PbFCl-type yttrium oxide chloride (0 0 1) by band alignment in G0W0 (on r2SCAN's bands) → IP (G0W0) 8.99 eV, E_vac − E_CBM (G0W0, most stable face) 1.78 eV